Simulation summary

Within DFT-HSE06, SrTi(BO3)2 (R-3) is found to have a calculated smallest direct gap of 4.95 eV and a calculated energy gap including spin-orbit interaction of 4.83 eV.